According to r²SCAN0, Hg2Cd2STe3 (space group Pmm2, no. 25) has a calculated largest spacing between adjacent energy levels near the Fermi level of 1.475 eV and a calculated HOMO-LUMO energy gap ΔEHL of 1.475 eV.

According to DFT-r2SCAN, a neutral Cu_i center in Cd5S2Se2Te (space group P1, no. 1) (30 atoms per supercell) has a maximum host-atom displacement of 0.180 Å.

At the DFT-PBEsol level, a thin (10-10)-oriented layer of Sc3As2S (~10 Å thick ({211} of the parent cubic lattice), outermost Sc replaced by Er) shows a work function Φ of 3.63 eV.

At the DFT-r2SCAN level, Co2RhHf3 (space group Cmmm, no. 65) shows a mean atomic volume of 15.9 A^3/atom.